Calculated properties

1. vertical PdS$_{2}$/MoSeTe heterostructure of monolayers: r2SCAN+rVV10 with HSE06 band edges conduction band offset (PdS$_{2}$ relative to MoSeTe) -0.536 eV
2. SrCaSi(100) (Pnma)/MgO(100) (Fm$\bar{3}$m): r2SCAN+rVV10 interfacial work of separation 0.420 J/m2, shortest nearest-neighbor distance across the interface 2.66 angstrom, dipole potential step across the interface 0.575 eV
3. vertical GaS/HgI$_{2}$ heterostructure of monolayers: r2SCAN+rVV10 interlayer binding energy 9.39 meV Å⁻², interlayer spacing 3.59 angstrom, interlayer dipole step -0.0352 eV
4. Ag$_{2}$SeO$_{4}$(111) (Fddd)/BaSnO$_{3}$(100) (Pm$\bar{3}$m) stack, lattice match 2: r2SCAN+rVV10 with HSE06 band edges valence band offset (Ag$_{2}$SeO$_{4}$ relative to BaSnO$_{3}$) 0.454 eV, conduction band offset (Ag$_{2}$SeO$_{4}$ relative to BaSnO$_{3}$) -0.0957 eV
5. TaN on CdS(0001): r2SCAN with HSE06 band edges (remark: this method failed a lab check: a barrier's change between two contacts on one III–V crystal; this method failed a lab check: a barrier's change between two nitrides or other such compounds on Si or Ge) Schottky barrier height for electrons 0.0861 eV, Schottky barrier height for holes 2.08 eV
6. Cu$_{2}$GeTe$_{3}$(010) (Imm2)/InTaO$_{4}$(110) (P2/c): r2SCAN+rVV10 shortest nearest-neighbor distance across the interface 1.97 angstrom, dipole potential step across the interface -0.0985 eV
7. LiZnP(110) (F$\bar{4}$3m)/BaTiO$_{3}$(100) (P4mm), lattice match 3: r2SCAN+rVV10 interfacial work of separation 1.15 J/m2, shortest nearest-neighbor distance across the interface 2.01 angstrom, dipole potential step across the interface 0.0297 eV
8. SrN$_{2}$O$_{6}$(110) (Pa$\bar{3}$)/AlP(110) (F$\bar{4}$3m) stack, lattice match 2: r2SCAN+rVV10 with HSE06 band edges valence band offset (SrN$_{2}$O$_{6}$ relative to AlP) -4.30 eV, conduction band offset (SrN$_{2}$O$_{6}$ relative to AlP) -0.785 eV
9. Zr(0001) (P6$_{3}$/mmc)/WS$_{2}$(0001) (P6$_{3}$/mmc): r2SCAN+rVV10 (remark: this method failed a lab check: work of separation) interfacial work of separation 2.15 J/m2
10. ScPt(110) (Pm$\bar{3}$m)/CuAlS$_{2}$(101) (I$\bar{4}$2d) interface: r2SCAN+rVV10 with HSE06 band edges (remark: this method failed a lab check: a barrier's change between two metals on one substrate) Schottky barrier height for electrons 1.48 eV, Schottky barrier height for holes 1.66 eV
11. InGaSb$_{2}$(100) (P$\bar{4}$m2) [zincblende (110)]/MoSe$_{2}$(0001) (P6$_{3}$/mmc): r2SCAN+rVV10 interfacial work of separation 0.242 J/m2, shortest nearest-neighbor distance across the interface 3.39 angstrom, dipole potential step across the interface -0.104 eV
12. NbPd$_{3}$(001) (I4/mmm)/InN(10$\bar{1}$0) (P6$_{3}$mc): r2SCAN+rVV10 shortest nearest-neighbor distance across the interface 1.88 angstrom, dipole potential step across the interface 0.423 eV
13. YMg(100) (Pm$\bar{3}$m)/CaP(10$\bar{1}$0) (P$\bar{6}$2m): r2SCAN+rVV10 (remark: this method failed a lab check: work of separation) interfacial work of separation 1.63 J/m2
14. CaO(100) (Fm$\bar{3}$m)/Sr$_{2}$Nb$_{2}$O$_{7}$(010) (Cmc2$_{1}$): r2SCAN+rVV10 interfacial work of separation 0.645 J/m2, shortest nearest-neighbor distance across the interface 2.44 angstrom, dipole potential step across the interface -0.517 eV
15. ZnIn$_{2}$Te$_{4}$(100) (I$\bar{4}$)/CuInTe$_{2}$(001) (I$\bar{4}$2d): r2SCAN+rVV10 interfacial work of separation 1.26 J/m2, shortest nearest-neighbor distance across the interface 2.56 angstrom, dipole potential step across the interface -0.277 eV
16. Sb$_{2}$S$_{3}$(101) (Pnma)/SrTiO$_{3}$(100) (Pm$\bar{3}$m), lattice match 3: r2SCAN+rVV10 interfacial work of separation 0.595 J/m2, shortest nearest-neighbor distance across the interface 2.14 angstrom, dipole potential step across the interface 1.28 eV
17. Cu(111) (Fm$\bar{3}$m)/CuScS$_{2}$(11$\bar{2}$0) (P3m1): r2SCAN+rVV10 (remark: this method failed a lab check: work of separation) interfacial work of separation 1.47 J/m2
18. R-3m Ca2PI(0001) on Fm-3m Rb2SnCl6(111): r2SCAN+rVV10 interfacial work of separation 0.118 J/m2, shortest nearest-neighbor distance across the interface 3.57 angstrom, dipole potential step across the interface 0.0442 eV
19. Au(110) (Fm$\bar{3}$m)/KBiS$_{2}$(10$\bar{1}$4) (R$\bar{3}$m) interface, lattice match 2: r2SCAN+rVV10 with HSE06 band edges (remark: this method failed a lab check: a barrier's change between two metals on one substrate) Schottky barrier height for electrons 0.133 eV, Schottky barrier height for holes 1.56 eV
20. MgPdF$_{6}$(0001) (R$\bar{3}$)/MoSe$_{2}$(0001) (P6$_{3}$/mmc): r2SCAN+rVV10 interfacial work of separation 0.460 J/m2, shortest nearest-neighbor distance across the interface 2.84 angstrom, dipole potential step across the interface 2.99 eV
21. Im-3m Mo(100) on I4/mmm Na4OI2(001): r2SCAN+rVV10 (remark: this method failed a lab check: work of separation) interfacial work of separation 0.747 J/m2
22. Fm-3m GeTe(111) on Cmcm CaSO4(100): r2SCAN+rVV10 interfacial work of separation 0.216 J/m2, shortest nearest-neighbor distance across the interface 2.85 angstrom, dipole potential step across the interface 0.0482 eV
23. Si$_{0.71875}$Ge$_{0.15625}$Sn$_{0.125}$/Si$_{0.78125}$Ge$_{0.15625}$Sn$_{0.0625}$ on a (001) Si$_{0.875}$Sn$_{0.125}$ substrate: HSE06 + SOC conduction band offset (Si$_{0.78125}$Ge$_{0.15625}$Sn$_{0.0625}$ relative to Si$_{0.71875}$Ge$_{0.15625}$Sn$_{0.125}$) -0.129 eV, valence band offset (Si$_{0.71875}$Ge$_{0.15625}$Sn$_{0.125}$ relative to Si$_{0.78125}$Ge$_{0.15625}$Sn$_{0.0625}$) 0.154 eV, theoretical band gap E$_{g}$ of Si$_{0.71875}$Ge$_{0.15625}$Sn$_{0.125}$ 0.826 eV, theoretical band gap E$_{g}$ of Si$_{0.78125}$Ge$_{0.15625}$Sn$_{0.0625}$ 0.851 eV
24. Cu$_{2}$MgSiSe$_{4}$(010) (Pmn2$_{1}$)/ZnS(111)A (F$\bar{4}$3m) stack: r2SCAN+rVV10 with HSE06 band edges valence band offset (Cu$_{2}$MgSiSe$_{4}$ relative to ZnS) 0.585 eV, conduction band offset (Cu$_{2}$MgSiSe$_{4}$ relative to ZnS) -0.702 eV